First-principles data

LDA predicts that Pd2 Si2 U1 (I4/mmm) (biaxial ε∥ = +1.2%, (001) plane) has a magnetic moment per atom of 0.00 Bohr magnetons per atom.

PET-MAD-S 1.6 (machine-learned potential) gives ZnAl2O4 spinel (Fd-3m) (biaxial ε∥ = +2.4%, (111) plane) a strain-induced change in total energy of 14.00 meV/atom and an avg. in-plane stress (+ = tension) of 9.621 GPa.

PBEsol gives Cr4Zn2CS (P-3m1) (remark: not the ground state) a lowest optical phonon frequency at Γ (imaginary shown as negative) of 83.15 cm⁻¹.

PET-OMAD-S (machine-learned potential) predicts that As1 Ga7 N3 P3 (Imm2) has a Debye characteristic temperature from elastic data of 431.7 K.

TASK predicts that La2CoAlO6 (R-3) has an electron effective mass of 1.40 m_0.

SevenNet-l3i5 (machine-learned potential) predicts that Co1 Mo4 Rh1 (F-43m) (in the unit cell of Cr4CoRh) has a polycrystalline shear modulus in the Voigt-Reuss-Hill approximation of 105.1 GPa, a VRH-averaged elastic modulus E of 302.7 GPa, an elastic modulus C11 of 981.8 GPa, an elastic modulus C12 of 777.8 GPa, an elastic modulus C44 of 107.2 GPa and an isotropic Poisson ratio (VRH) of 0.440.

r²SCAN predicts that Hg1 Pb2 S2 Se2 Sn1 (Pm) (remark: doubtful: it includes the strain energy of another functional's geometry) has an E_f of -0.44 eV per atom.

r²SCAN gives Ga3 In1 P1 Sb3 (Amm2) (+3% biaxial (100) strain at constant perpendicular cell length) a power reflection coefficient at 589 nm of 40.67 %, a n at 589 nm of 3.983, a n at 193 nm of 0.866 and an extinction coefficient k at 193 nm of 2.264.

MACE-MPA-0 (machine-learned potential) gives Pb1 Sn1 W6 (Pm-3) a lowest optical phonon frequency at Γ (imaginary shown as negative) of 46.54 cm⁻¹.

r²SCAN gives Hf5ZrMnCd5 (Imm2) a DOS within ~0.4 eV of EF of 0.547 states/eV per atom.

PET-OMat-S (machine-learned potential) predicts that C1 Mo1 Sc1 (P3m1) has an elastic modulus C11 of 254.3 GPa, an elastic modulus C12 of 82.55 GPa, an elastic modulus C13 of 54.93 GPa, an elastic modulus C33 of 217.1 GPa and an elastic modulus C44 of -26.23 GPa.

HSE06 gives Ni1 Se1 Tl1 (C2/m) a DOS within ~0.2 eV of EF of 0.207 states/eV per atom.

PBEsol gives Mn2Ru3Pt2Ni3 (P4/mmm) an E_f of 0.07 eV per atom.

rVV10 gives C3H9ISn (P21/m) (external pressure of 1.5 GPa) (remark: without LO-TO splitting) an ω_max(Γ) of 3103 cm⁻¹.

rVV10 gives C2H6Se6 (P21/c) a direction-averaged hole mass mh (harmonic mean) of 1.745 m_0.

r²SCAN predicts that YPd2Sn2 (P4/nmm) has an average volume per atom of 21.6 Å³/atom.

HSE06 predicts that Al6 Ni1 Ti1 (C2/m) (ordered C2/m structure with 83% unlike-atom pairs) has a calculated energy band gap of 0.00 eV.

rVV10 predicts that C1 O2 (Pbcn) has an electron effective mass of 0.71 m_0.

PBEsol gives K1 Se2 Sm1 (R-3m) a density of 4.871 g/cc, an average nearest-neighbor distance of 3.010 Å, a lattice parameter along the a axis of 4.273 Å, a c-axis lattice parameter of 22.47 Å and an avg. NN distance at the Se site (6 neighbors) of 3.108 Å.

evGW@r2SCAN gives Hf1 O8 Ti1 Zr2 (C222) (biaxial ε∥ = +3%, (010) plane) a calculated smallest valence-to-conduction band gap at the same k-point of 5.480 eV.

PBEsol predicts that Nb1 O11 Pb1 Ta1 V2 (R3m) (biaxial ε∥ = +2%, (0001) plane) has a direction-averaged hole mass mh (harmonic mean) of 1.921 m_0, a strain-induced change in total energy of 6.771 meV/atom and an avg. in-plane stress (+ = tension) of 3.785 GPa.

HSE06 predicts that Br1 I1 Na2 (Imma) has a calculated energy band gap of 4.53 eV.

r2SCAN+D3(BJ) predicts that C11H15AgCl2N2O2 (P1) (remark: doubtful) has an electron effective mass of 5.87 m_0.

BLYP gives Cu2 Mg1 N4 W1 (I-42m) (uniaxially strained by -3% along [100]) a calculated energy band gap of 0.00 eV.